{"compound": "TiPb₂SiO₆", "space_group": "P4/mmm, No. 123", "method": "DFT-PBEsol", "remark": "doubtful", "electron effective mass m* [m_0]": 1.37}
{"compound": "ordered MnS₀.₅Se₀.₅", "space_group": "P3m1, No. 156", "method": "DFT-PBEsol", "remark": "not the ground state", "Fermi-surface average of vF [10⁵ m/s]": 1.762, "largest on-site spin moment [Bohr magnetons]": 4.216}